Calculations on Ga2ScAlO6 (space group R3) (R3 order with 100% unlike pairs) with DFT (LDA) (remark: doubtful: it includes the strain energy of another functional's geometry) yield an energy relative to the R3 ordering with 75% unlike pairs of 4.974 meV atom⁻¹.